PBEsol run on Fe7Ni [P2/m] finished: D(E) averaged from about 0.2 eV below to about 0.2 eV above EF = 1.061 states/eV per atom, spin polarization P close to the Fermi level = 6.02 %, largest atomic spin magnetic moment = 2.405 μB
rev-vdW-DF2 run on ordered MnSn0.5Ge0.5 [I4mm], +1% biaxial strain in the (001) plane finished: D(E) averaged from about 0.2 eV below to about 0.2 eV above EF = 0.725 states/eV per atom, Fermi-surface average of vF = 1.332 10⁵ m/s
HSE06 run on Cs2AuAs [Cmcm] finished: K0 = 17 GPa
HSE06 run on Rb2K2AuBr2Cl [P2/m], +2.4% biaxial strain in the (001) plane finished: maximum first-shell K–neighbour separation r_max = 3.479 angstrom, out-of-plane strain ε⊥ for the (001) orientation = -2.442 %
r²SCAN run on In9GaPb2 [P4/mmm], +1% biaxial strain in the (010) plane finished: volume = 27.0 Å³/atom
EAM (force field) run on Ni2Co3Cu3Al2 [Pm] finished: G_VRH = 41.76 GPa, VRH-averaged elastic modulus E = 109.6 GPa, VRH Poisson's ratio = 0.312, longitudinal wave velocity of the polycrystalline aggregate = 4.563 km/s, shear sound speed (polycrystalline) = 2.384 km/s, Debye characteristic temperature from elastic data = 345.2 K
r²SCAN run on ordered In1.5Al0.5NAs [Cm] finished: formation energy from the elements = -0.31 eV per atom
revTPSS run on TiCu3Al8 [C222] finished: D(E) averaged from about 0.4 eV below to about 0.4 eV above EF = 0.405 states/eV per atom
PET-OMAD-S (machine-learned potential) run on Cd3Sn3Se4Te2 [C2/m] (remark: without LO-TO splitting) finished: highest-frequency Γ mode without LO–TO splitting = 142 cm^-1
HSE06 run on Y3MnAl3SiGe [P-6], spins alternating (0001) planes (remark: doubtful: it includes the strain energy of another functional's geometry) finished: energy difference ΔE with respect to the ferromagnetically initialised state = -303.9 meV per Mn atom
DD-RSH-CAM run on C4H4O2 [P21], +2% biaxial strain in the (001) plane finished: calculated bandgap = 7.54 eV
PBEsol run on ZrPb2 [Fddd] finished: D(E) averaged from about 0.4 eV below to about 0.4 eV above EF = 0.656 states/eV per atom
TASK run on PbZn3Se2Te2 [Pmm2] finished: me* = 0.33 m_e
PBEsol run on MgNiAg4Si2S8 [Amm2] finished: magnetic moment = 0.10 μ_B/atom
r²SCAN run on NiMo2Si2 [C2/m] finished: formation energy from the elements = -0.36 eV per atom
r²SCAN run on Ni5PdAl2 [I4/mmm] finished: D(E) averaged from about 0.2 eV below to about 0.2 eV above EF = 0.574 states/eV per atom, spin polarization P close to the Fermi level = -63.69 %, largest atomic spin magnetic moment = 0.392 μB
r²SCAN run on RaIrPtO6 [P-31m] finished: D(E) averaged from about 0.4 eV below to about 0.4 eV above EF = 0.572 states/eV per atom, relative energy E_rel (reference: P312 ordering) = 22.69 meV atom⁻¹
PBEsol+D3 run on C12H16CdN2O8 [C2/m] (remark: doubtful) finished: hole effective mass (harmonic mean over directions) = 4.707 m_e
r2SCAN+D3(BJ) run on PbH3Cl [Cmc2_1] finished: hole effective mass (harmonic mean over directions) = 1.500 m_e
optB88-vdW run on Li2CN2 [I4/mmm], +1% biaxial strain in the (001) plane, other dimensions held finished: hole effective mass (harmonic mean over directions) = 1.158 m_e, strain-induced change in total energy = 0.667 meV atom⁻¹, average in-plane stress (tensile positive) = 0.885 GPa
HSE06 run on Cd3Be2STe4 [Cm], +4.5% shear strain between [010] and [100] finished: calculated bandgap = 1.97 eV
MGGAC run on ordered FeCu2In0.5Ga0.5 [P4/mmm] finished: calculated bandgap = 0.00 eV
SevenNet-l3i5 (machine-learned potential) run on ordered ZrRhSb0.75As0.25 [P-43m] finished: K0 = 138 GPa
PET-OMat-S (machine-learned potential) run on Mn2Ag5Ga [Pbam] (remark: not the ground state) finished: G_VRH = 24.87 GPa, VRH-averaged elastic modulus E = 68.05 GPa, VRH Poisson's ratio = 0.368, longitudinal wave velocity of the polycrystalline aggregate = 3.688 km/s, shear sound speed (polycrystalline) = 1.685 km/s, Debye characteristic temperature from elastic data = 219.8 K